Calculated properties

Si7C7H9 (No. 8)
functional: HSE
theoretical lowest direct bandgap: 3.46 eV